Q: What does LAK on r²SCAN geometries give for a Ga atom (bonded to 4 O; 3.08 Å from the defect) at interstitial H (charge +1; as a hydroxyl; nearest metals Ga at 2.6 Å, In at 2.7 Å, In at 2.8 Å, In at 2.8 Å and Ga at 3.1 Å) in amorphous InGaO_x (In/Ga = 2/1) (remark: such values missed their lab check; a learned potential made the glass)?
A: The ⁷¹Ga NMR quadrupolar coupling parameter C_Q is 7.9 MHz.

Task: estimate the r²SCAN+rVV10 result for Zr(NEtMe)4 adsorbed on hydroxylated bixbyite Y2O3(111), with 3.1 bridging OH per nm² (coverage 0.52 per nm², intact) (remark: not checked against measurements).
Answer: adsorbate binding energy Eb (more negative = stronger binding) -2.27 eV

Task: estimate the GGA-PBEsol result for C-for-Si substitution at the CSL interface of tetragonal MoSi2(110) and TiN(111) (N-terminated) (one solute atom per 0.71 nm², matched at 4:9 surface cells, rotated by 0.1°, TiN strained by 0.9% and 0.6%) (remark: not checked against measurements; an idealized interface, with no sites tried inside the TiN).
Answer: min E_seg vs. substitutional solute in bulk MoSi2 (E_seg < 0: segregation favored) -1.76 eV

Q: What does HSE06 on r²SCAN geometries give for a Zn atom (bonded to 4 O; 2.26 Å from the defect) at interstitial H (charge -1; as H on metal; nearest metals Zn at 1.8 Å, In at 1.9 Å, Zn at 2.3 Å, Zn at 2.9 Å and In at 3.5 Å) in amorphous InZnO_x (In/Zn = 2/1) (remark: such values missed their lab check; a learned potential made the glass; usually not the lowest form at this charge)?
A: The ⁶⁷Zn quadrupolar coupling constant C_Q is 26.6 MHz.